Crystal & Symmetry & Case & Method & Remark & Result \\
\hline
Ni$_{2}$Cl$_{3}$Br & C2/m, No. 12 & +2% biaxial strain in the (001) plane & rev-vdW-DF2 & - & maximum distance from Ni to its first-shell neighbors 2.524 Å; (001) out-of-plane strain -1.444 % \\
In$_{2}$CuAuO$_{4}$ & C2/m, No. 12 & - & vdW-DF & doubtful & hole effective mass (harmonic mean over directions) 0.958 mₑ \\
VHf$_{2}$Se$_{6}$ & - & 2D slab, -1% biaxial strain in its plane & PBE & - & DOS within ~0.2 eV of E$_{F}$ 0.505 states/eV per atom; spin polarization around the Fermi energy 81.91 %; maximum site-projected spin moment 1.233 Bohr magnetons; total energy per atom referenced to zero strain 1.860 meV atom⁻¹; average in-plane stress σ$_{2D}$ (+ tensile, − compressive) -0.779 N/m \\
CuI & - & sheet & PBEsol & - & VBM depth below vacuum 4.72 eV \\
Cd$_{2}$SSe & Cm, No. 8 & - & Stillinger-Weber (force field) & - & V/N 26.2 A^3/atom \\
Sn$_{2}$NbMn & P2$_{1}$, No. 4 & - & PBEsol & - & enthalpy of formation 0.02 eV/atom \\
Ni$_{3}$Pd$_{2}$ & R$\bar{3}$m, No. 166 & - & EAM (force field) & - & c$_{44}$ 45.51 GPa \\
TiTa$_{5}$C$_{6}$ & C2/m, No. 12 & +2.4% biaxial strain in the (001) plane, other dimensions held & PBEsol & - & average nearest-neighbour interatomic distance 2.228 Å; shortest Ti–neighbor distance in the first coordination shell 2.230 Å; maximum distance from Ti to its first-shell neighbors 2.257 Å \\
tetragonal PbTiO3 & P4mm & -1% biaxial strain in the (110) plane & PBE & - & (110) out-of-plane strain 0.429 % \\
Cs2Sn4Cl5Br5 & Cm & -1.2% uniaxial strain along [100] & PET-OMAD-S (machine-learned potential) & - & V/N 31.2 A^3/atom \\
CuCo & Pmm2, No. 25 & -1.5% biaxial strain in the (001) plane & PET-OMat-S (machine-learned potential) & - & total energy per atom referenced to zero strain 4.965 meV atom⁻¹; mean in-plane stress (negative in compression) -4.712 GPa \\
Al$_{2}$Co$_{2}$Ti & I4mm, No. 107 & +2% uniaxial strain along [100] & PBEsol & - & V/N 12.5 A^3/atom \\
zinc-blende TaC & - & - & LDA & - & DOS within ~0.2 eV of E$_{F}$ 0.371 states/eV per atom; average Fermi velocity 6.789 10⁵ m/s \\
Mo$_{2}$WNb & P2/m, No. 10 & -2% biaxial strain in the (001) plane & PBE & - & V/N 16.1 A^3/atom \\
AlInN$_{2}$ & I4$_{1}$/amd, No. 141 & - & PET-OMat-S (machine-learned potential) & - & enthalpy of formation -0.33 eV/atom \\
Hf$_{2}$SC MAX phase & P6$_{3}$/mmc, No. 194 & - & PBEsol & - & DOS within ~0.2 eV of E$_{F}$ 0.172 states/eV per atom \\
V$_{2}$Ti$_{2}$HfN$_{5}$ & R3m, No. 160 & on the lattice of HfTi2Nb2N5 & PBE & doubtful & magnetic moment per atom 0.12 μ_B/atom \\
NiCo$_{2}$PtSi$_{8}$ & C2/m, No. 12 & - & MACE-MPA-0 (machine-learned potential) & without LO-TO splitting & highest phonon wavenumber at q = 0 (without LO–TO splitting) 358 cm⁻¹ \\
NiCoPI & P3m1, No. 156 & - & rev-vdW-DF2 & - & V/N 19.4 A^3/atom \\
NiCo$_{2}$Fe$_{3}$ & Cmmm, No. 65 & +1.5% biaxial strain in the (010) plane & MACE-MPA-0 (machine-learned potential) & doubtful: it relaxed to a cell whose proportions differ from the given one's by over 8% & total energy per atom referenced to zero strain 5.880 meV atom⁻¹; mean in-plane stress (negative in compression) 5.222 GPa \\
TiHfPb$_{2}$O$_{6}$ & Pmm2, No. 25 & - & MACE-MPA-0 (machine-learned potential) & - & frequency of the lowest Γ-point optical mode (negative values denote imaginary frequencies) -48.21 cm⁻¹ \\
hexagonal TmCr$_{2}$B & P6$_{2}$22, No. 180 & - & PBE & - & enthalpy of formation 0.08 eV/atom \\
Co$_{3}$Ru$_{2}$Ta & P3m1, No. 156 & - & MACE-MPA-0 (machine-learned potential) & - & G$_{Hill}$ 71.31 GPa; VRH-averaged elastic modulus E 192.5 GPa; c$_{11}$ 337.4 GPa; c$_{12}$ 182.5 GPa; c$_{13}$ 132.8 GPa; c$_{33}$ 353.1 GPa \\
Ga$_{5}$AlSe$_{6}$ & - & 2D slab, +1.5% biaxial strain in its plane & PET-MAD-S 1.6+D3(BJ) (machine-learned potential) & - & total energy per atom referenced to zero strain 4.133 meV atom⁻¹; average in-plane stress σ$_{2D}$ (+ tensile, − compressive) 1.398 N/m \\